Calculated properties

r²SCAN gives tetragonal MnPt₂ (space group #139) a ΔH_f of -0.55 eV/atom. r²SCAN predicts that monoclinic La₄Co₅Ir (space group #12) has a ΔH_f of -0.17 eV/atom.